Calculated properties

When dissolved W in Mo in Im-3m is calculated with optB86b-vdW on r2SCAN geometries (remark: the same calculation in r2SCAN missed its lab check on differences between solutes), the equilibrium activation energy of diffusion by vacancies, from its most stable site is 4.32 eV.

We ran PBEsol on r2SCAN geometries on solute Ag atoms in Rh in Fm-3m, #225 (remark: the same calculation in r2SCAN missed its lab check on differences between solutes) and found that its equilibrium activation energy of diffusion by vacancies, from its most stable site is 3.98 eV.

When dissolved Li in Ru in P63/mmc is calculated with DFT-r2SCAN (remark: this method missed its lab check on differences between solutes), the equilibrium activation energy of diffusion by vacancies, from its most stable site is 4.56 eV.

When dissolved Co in Hf in P63/mmc is calculated with RPBE on r2SCAN geometries (remark: the same calculation in r2SCAN missed its lab check on differences between solutes; this route is in doubt), the equilibrium activation energy of diffusion by vacancies, from its most stable site is 2.85 eV.